Computed values

Compound  Case  Method  Remark  (-1/-2) charge transition level above the VBM of 4H-SiC [eV]
interstitially incorporated O close to where the SiO$_2$ film meets the 4H-SiC(1$\bar{1}$00) substrate  site in a-SiO$_2$ at 0.1 Å from interface no. 2, coordinated by 3 Si in the +2 state and by 2 Si in the -2 state  DFT (r2SCAN)  one site in one model; a metastable level in HSE06; its rebonding leaves an atom further out short of a bond; its depth differs with its charge; the same calculation in HSE06 missed its lab check  2.41